Simulation summary

With PET-OMat-S (machine-learned potential), we obtain for tetragonal Cu2MnSnSe2S2 (space group P-42_1m) (2 + 2 superlattice) a B0 of 59 GPa.